Compound; Symmetry; Theory; Result
MnWP2O8; P21/m; r²SCAN+U shifted to the HSE06 gap; "static index of refraction (electronic only) 1.84; optical dielectric constant 3.39; index of refraction at 589 nm 1.90; long-wavelength Δn 0.048; 589 nm birefringence 0.056; photon energy hν at the 1 per micron onset of direct absorption 2.25 eV"
VAgF6; C2/m; r²SCAN shifted to the HSE06 gap; "static index of refraction (electronic only) 1.99; optical dielectric constant 3.95; index of refraction at 589 nm 2.53; long-wavelength Δn 0.130; 589 nm birefringence 0.325; photon energy hν at the 1 per micron onset of direct absorption 2.19 eV"
In3Zn; R-3m; r2SCAN; "average Bader volume per Zn atom 19.0 Å3; average Bader volume per In atom 25.4 Å3"
Zn3Cu2Ta; P4/mmm; r2SCAN; "Cu quadrupolar coupling magnitude 3.87 MHz; position of the highest-frequency peak in the copper NQR spectrum 1.93 MHz"
BiAg2CsS3; P21/c; r²SCAN+rVV10 shifted to the HSE06 gap; "calculated absorption onset energy minus bandgap 0.53 eV; photon energy hν at the 10 per micron onset of direct absorption 2.70 eV; direct absorption coefficient at 589 nm 0.31 per μm; ideal PCE at 0.5 μm absorber thickness (direct transitions only) 13.8 %"
Ba2RhTiO6; Fm-3m; r2SCAN; "saturation magnetization 0.091 T; spin polarization of the density of states at the Fermi level -99 %"
ordered Hf0.5Zr0.5Co; P4/mmm; r2SCAN; "average Bader volume per Hf atom 14.5 Å3; average Bader volume per Zr atom 14.1 Å3; average Bader volume per Co atom 18.2 Å3"
MoNbTa2; P4/mmm; r2SCAN; formation enthalpy -0.08 eV/atom
MnCrZr; Imma; r2SCAN; "V_zz at the Zr nucleus 0.21 ×10²¹ V/m²; asymmetry parameter η of the Zr EFG tensor 0.53; Zr quadrupolar coupling magnitude 0.880 MHz; position of the highest-frequency peak in the zirconium NQR spectrum 0.252 MHz; V_zz at the Cr nucleus -1.58 ×10²¹ V/m²; asymmetry parameter η of the Cr EFG tensor 0.12"
PtInGe; C2/m; r2SCAN; total DOS at the Fermi energy calculated with SOC 0.34 per eV per atom
ordered SnSe1.5S0.5; R-3m; r²SCAN+rVV10; "density-of-states mass of conduction electrons 0.36 m0; effective density of states for electrons at T = 300 K 5.5e+18 cm⁻³; gap to the next-higher conduction band 0.18 eV; hole eff. mass 0.90 m0; hole DOS mass m_dh 5.0 m0; valence band effective density of states N_v at 300 K 2.8e+20 cm⁻³"
AgSrSb; P-62m; r²SCAN+rVV10; compression modulus 52 GPa
VNbSe4; P-6m2; r²SCAN+rVV10; "400–700 nm absorption cross section per volume of a sphere in water in the small-particle limit 7.7 μm²/μm³; 700–1350 nm absorption cross section per volume of a sphere in water in the small-particle limit 2.7 μm²/μm³"
C14H12BrClN2O4; P21; r²SCAN+rVV10; m_e* 13.00 m0
La2H3P3O9; Pnma; r²SCAN shifted to the HSE06 gap; "photon energy hν at the 1 per micron onset of direct absorption 7.37 eV; calculated absorption onset energy minus bandgap 0.08 eV; photon energy hν at the 10 per micron onset of direct absorption 7.58 eV; direct absorption coefficient at 589 nm 0.00 per μm; ideal PCE at 0.5 μm absorber thickness (direct transitions only) 0.0 %"
ZrTa2N4; Cmcm; r2SCAN; "400–700 nm absorption cross section per volume of a sphere in water in the small-particle limit 15 μm²/μm³; 700–1350 nm absorption cross section per volume of a sphere in water in the small-particle limit 10 μm²/μm³"